Calculated properties

We ran DFT-HSE06 on B(i) in alpha-GeTe (remark: a lower state may be missing; spin-orbit coupling matters here, and is left out; a charge may not be stable; this method missed its lab check) and found that its transition level above valence band (-2/-3) is 0.43 eV and its transition level below conduction band (-2/-3) is 0.29 eV.
When Ti–O bond cleavage in Ti(OH)2F-OTi(OH)3 (a cluster model of TiO2) by H2O2 in aqueous solution with the reagent's O–O bond left intact (3 added explicit waters, c(etchant) = 1 mol/L, via initial addition of the new group to the metal) is calculated with ωB97M-V/C-PCM//B3LYP-D4 (remark: this method missed its lab check; the metal has fewer neighbors than in many solids, so may react far more easily than its film; the metal may hold too few waters; ωB97M-V's barriers on metals are below measured ones; forms with a further bridge, which can be much lower, were left out), the Gibbs energy barrier at 25 °C (largest rise from the reactants or any minimum reached first) is 55.1 kJ/mol and the log10 of the Eyring rate per bond in s⁻¹ (25 °C, 1 mol/L of etchant) is 3.1.